At the r²SCAN level, bismuth tantalate (BiTaO₄) (Cmc2₁, no. 36) shows a ΔH_f of -2.41 eV/atom. At the r²SCAN level, TaW₃ (Ama2, no. 40) shows a crystallographic density D_x of 18.32 g/cm3, an average nearest-neighbor distance ⟨d_NN⟩ of 2.621 Å, a unit-cell parameter a of 5.098 Å, a cell parameter along the b axis of 7.219 Å, a cell parameter along the c axis of 7.218 Å and an average of the 14 shortest interatomic distances from the Ta site of 2.964 Å. At the AM05 level, TaCu₃SeS₂Te (Cm, no. 8) shows a mean atomic volume of 22.1 Å^3/atom. At the LDA level, CaCu (Cmcm) shows an electronic density of states near the Fermi level (within about 0.2 eV) of 0.538 states/eV per atom and a mean carrier speed at the Fermi energy of 5.425 10⁵ m/s. At the AM05 level, VAl₂AsO₈ (F-43m, no. 216) shows an electron band mass of 0.41 m0. According to rVV10, HgPbSeTe (P-6m2, no. 187) has a ΔH_f of -0.10 eV/atom. According to HSE, V3Ta5 (P4/mmm) has a calculated bandgap of 0.00 eV. At the LDA level, AlZn₂Y₄Cd (R-3m, no. 166) (remark: doubtful: it includes the strain energy of another functional's geometry) shows a ΔH_f of -0.36 eV/atom. According to HSE, In₃Zr₆C₂As (Cm, no. 8) has an electronic density of states near the Fermi level (within about 0.4 eV) of 0.355 states/eV per atom and an enthalpy of mixing ΔH_mix from the R3m end members Zr₂InAs and Zr₂InC of 62.3 meV per atom. According to BEEF-vdW, ZrTe4 (P4/mcc) (on the lattice of TiTe4) has an electronic density of states near the Fermi level (within about 0.2 eV) of 0.307 states/eV per atom. At the PET-OMat-S (machine-learned potential) level, CuScHf (P4/mmm, no. 123) shows a ΔH_f of -0.10 eV/atom. According to vdW-DF3-opt1, Y₆P₃Te₂S (C2/m, no. 12) has a mean atomic volume of 24.0 Å^3/atom. According to GGA-PBEsol, ordered Cs₀.₂₅Rb₀.₂₅K₀.₅I (P2/m, no. 10) (at 4 gigapascals) has an average high-frequency dielectric constant of 3.345 and a polarization-averaged long-wavelength refractive index of 1.829. At the GGA-PBEsol level, KGaSn (P63/mmc) shows a polycrystalline shear wave velocity of 2.007 km/s and a θ_D from the mean sound velocity of 207.2 K. According to r²SCAN, half-Heusler RhZrSb has a Voigt-Reuss-Hill Poisson ratio ν_VRH of 0.299, a polycrystalline P-wave velocity of 5.354 km/s, a polycrystalline shear wave velocity of 2.869 km/s and a θ_D from the mean sound velocity of 346.7 K. According to r2SCAN+rVV10, Ni₃Ge (P6₃/mmc, no. 194) has an electronic density of states near the Fermi level (within about 0.2 eV) of 0.658 states/eV per atom. At the HSE06+BSE level, rhombohedral BaTiO3 (R3m) (+2.4% biaxial strain in the (0001) plane, other dimensions held) shows a lowest direct exciton binding energy of 0.811 eV, a photon energy of the first optically allowed exciton resonance of 3.860 eV and an index of refraction n at a wavelength of 589 nm accounting for electron-hole attraction of 2.329. When unstrained BaTiO3 (perovskite, P4mm) is measured, the refractive index is 2.4. At the r²SCAN level, SnAl₄Co₅ (P4/mmm, no. 123) shows a ΔH_f of -0.33 eV/atom. According to HSE03, diphosphorus triselenide (P₂Se₃) (P-3m1, no. 164) has a calculated min. direct gap of 0.669 eV. According to PET-OMat-S (machine-learned potential), Nb2CrMn (Fm-3m) (+2% uniaxial strain along [001]) (remark: without LO-TO splitting) has an ω_max(Γ) of 250 1/cm. According to MS1, zinc silicon nitride (ZnSiN₂) (R3m, no. 160) (under +4.5% shear between [1-100] and [0001]) has an E_strain of 5.050 meV per atom and a shearing stress (τ) of 3.294 GPa. At the LAK level, Ga₃PSb₂ (P3m1, no. 156) (under +3% shear between [0001] and [11-20]) shows an electronic density of states near the Fermi level (within about 0.2 eV) of 0.020 states/eV per atom. At the GGA-PBEsol level, AgMo₃ (Pm-3n, no. 223) shows a crystallographic density D_x of 10.62 g/cm3, an average nearest-neighbor distance ⟨d_NN⟩ of 2.565 Å, a unit-cell parameter a of 4.984 Å and an average of the 12 shortest interatomic distances from the Ag site of 2.786 Å. At the PET-OMAD-S (machine-learned potential) level, Pb5SSe3Te (R3m) shows a compression modulus of 47 GPa. At the r²SCAN level, PdIn (P6/mmm) shows a crystallographic density D_x of 9.043 g/cm3, an average nearest-neighbor distance ⟨d_NN⟩ of 2.769 Å, a unit-cell parameter a of 5.607 Å, a cell parameter along the c axis of 4.476 Å and a shortest interatomic distance involving Pd of 2.762 Å. At the rVV10 level, ottemannite tin sesquisulfide (under biaxial strain of -1.5% in the (001) plane, other dimensions fixed) shows a lowest zone-centre optic mode frequency (negative when imaginary) of 33.67 1/cm. At the LDA (VWN) level, titanium disulfide (TiS₂) (R3m, no. 160) (fixed TiSe₂ cell) shows an electronic density of states near the Fermi level (within about 0.2 eV) of 0.984 states/eV per atom and a mean carrier speed at the Fermi energy of 1.109 10⁵ m/s. According to r²SCAN, MnCu₃ (R-3m, no. 166) (remark: not the ground state) has a lowest zone-centre optic mode frequency (negative when imaginary) of -33.75 1/cm. At the GGA-PBEsol level, Pb3SnTe4 (P4/mmm) shows a mean atomic volume of 32.9 Å^3/atom. At the GGA-PBEsol level, Ru₂Nb₂CN (Pm, no. 6) shows a calculated bandgap of 0.00 eV. According to r²SCAN, Bi₂HfBa (R-3m, no. 166) has a mean atomic volume of 34.3 Å^3/atom. According to HSE, ordered Cd₀.₈Hg₀.₂S₀.₈Te₀.₂ (Imm2, no. 44) ((001) biaxial strain, ε = -1%) has a mean atomic volume of 27.2 Å^3/atom.